Pd2PtGe4 (P-1) was studied in rMS-RPBEl, where its DOS near EF (about ±0.4 eV) equals 0.345 states/eV per atom. A (10-11)-oriented slab of Al2Ni2Co (thickness t ≈ 9 Å (ordered-cell indices), In substitution at the outermost Al sites) was studied in r²SCAN (remark: doubtful), where its DOS spin polarization near EF equals -42.69 % and its largest atomic spin magnetic moment equals 1.656 μ_B. Within PBEsol, the (100) surface plane of CuIrBa (C2/m) (thickness t = 5.3 Å) is found to have a DOS near EF (about ±0.2 eV) of 0.376 states/eV per atom. BaSr2In3 (P4/mmm) was studied in PET-OMat-S (machine-learned potential) (remark: doubtful: it relaxed to a cell whose proportions differ from the given one's by over 8%), where its formation energy from the elements equals -0.43 eV/atom. Within HSE06, the (010) surface plane of double perovskite PtZnLa2O6 (thickness t = 8.6 Å) is found to have a CBM depth below vacuum of 4.38 eV. Within r²SCAN, the (100) surface of Zr6PtPd (I4/mmm) (4.7 Å film) is found to have an average nearest-neighbor distance ⟨dNN⟩ of 2.746 angstrom, a separation of the film's two opposite outermost atomic planes of 2.462 angstrom and a smallest interatomic separation of 2.658 angstrom. Within HSE06, a neutral copper antisite on the arsenic site in CuGeAsSe (R3m) (28-atom cell, μi = μi(pure element)) (remark: doubtful: it includes the strain energy of another functional's geometry) is found to have a formation energy of 1.51 eV. The (001) surface plane of Zr2BN (Cmcm) (thickness t = 6.4 Å) was studied in r²SCAN, where its average nearest-neighbor distance ⟨dNN⟩ equals 2.066 angstrom, its separation of the film's two opposite outermost atomic planes equals 4.912 angstrom and its smallest interatomic separation equals 1.752 angstrom. A nanosheet of NbTiSe (P4/nmm) (layer count 1) was studied in MS-B86bl, where its work function Φ equals 4.14 eV. A phosphorus atom occupying an arsenic lattice site (site 2 of 2) in Y4SiAs2Se (I-4m2) (site fraction 1/8) was studied in mBEEF (remark: doubtful: it includes the strain energy of another functional's geometry), where its ΔE_sub equals -0.20 eV. Within HSE06, a neutral bismuth antisite on the tin site in BiSn2Ba3O9 (P-3m1) (30-atom cell, μi = μi(pure element)) (remark: doubtful: it includes the strain energy of another functional's geometry) is found to have a formation energy of 2.47 eV. Within r²SCAN, a sheet of Pb3CdSSe3 (remark: doubtful) is found to have an E_vac − E_VBM of 4.76 eV. Within LDA, the (110) surface plane of chalcopyrite ZnSiSb2 (thickness t = 8.5 Å) is found to have a CBM depth below vacuum of 4.74 eV. A neutral missing titanium atom (site 3 of 4) in Nb3Ti5C4 (Cm) (24-atom cell, μi = μi(pure element)) was studied in PET-OMAD-S (machine-learned potential), where its formation energy equals 4.64 eV. ScMg4Se5 (I4/mmm) was studied in SOGGA, where its DOS near EF (about ±0.2 eV) equals 0.234 states/eV per atom. FeGa3Cu4S8 (C2) was studied in HSE06, where its net magnetization equals 0.31 μB/atom. Within r²SCAN, a vanadium atom occupying a silicon lattice site in Hf2GeSiO8 (Cmm2) (site fraction 1/4) is found to have a cell spin magnetic moment of 1 μ_B and a largest atomic spin magnetic moment of 0.849 μ_B. Within r²SCAN, a neutral hydrogen interstitial defect in Mn4WTi (F-43m) (supercell size: 24 atoms) is found to have a DOS near EF (about ±0.4 eV) of 1.254 states/eV per atom. Within HSE06, the (101) surface plane of Al5Ir4Nb (P4/mmm) (thickness t = 8.7 Å) is found to have a work function Φ of 4.12 eV. Within PBEsol, a (101)-oriented slab of Ga2PdSc3 (thickness ≈ 9 Å, indexed as {310} in the underlying cubic cell, In substituted for the outermost Ga) is found to have a DOS near EF (about ±0.2 eV) of 0.862 states/eV per atom. ZnIrBa2N (P4/mmm) was studied in HSE06 (remark: doubtful: it includes the strain energy of another functional's geometry), where its formation energy from the elements equals -0.42 eV/atom. In2Se2S3 (C2/m) was studied in rev-vdW-DF2, where its directionally averaged hole effective mass (harmonic mean) equals 0.354 m₀. Within r²SCAN, an iridium atom occupying a cobalt lattice site in L21 AlCo2Ta (site fraction 1/16) is found to have a DOS near EF (about ±0.4 eV) of 0.202 states/eV per atom, a DOS spin polarization near EF of 98.53 %, a cell spin magnetic moment of 16 μ_B and a largest atomic spin magnetic moment of 1.254 μ_B. A neutral Fe vacancy in Zr2FeNi9 (P4/mmm) (48-atom cell) was studied in r2SCAN+rVV10, where its DOS near EF (about ±0.4 eV) equals 0.460 states/eV per atom, its DOS spin polarization near EF equals -46.41 %, its cell spin magnetic moment equals 18.16 μ_B and its largest atomic spin magnetic moment equals 3.322 μ_B.